Calculations on the (1 0 1) BaLa₂Zn₃ surface (P4/mmm) (14.3 Å thin film) with AM05 yield a density of states within about 0.2 eV of the Fermi level of 0.949 states/eV per atom.

With r2SCAN, we obtain for a neutral Co vacancy defect (Vac_Co) in ZrCo₂Zn (P4/mmm) (32-atom simulation cell) a mean outward shift of the defect site's first shell of neighbours of 0.004 Å and a largest shift of a host atom of 0.063 Å.